Simulation summary

Calculations on the reaction Ru(dmpd)* + H2 → RuH(dmpd)* + H* (with that H on an atom that held the fragment) on amorphous HfO2 with 6.7 OH per nm², carrying the product of O-H* + Ru(dmpd)2 → O-Ru(dmpd)* + Hdmpd (1.19 nm² cell) with ωB97M-V//r²SCAN+rVV10 (remark: not checked against measurements; one patch of a glass that a learned potential made; the precursor's own reaction is doubtful; the product is barely a minimum) yield a reaction energy (from the separated reactants to the adsorbed products) of 0.49 eV.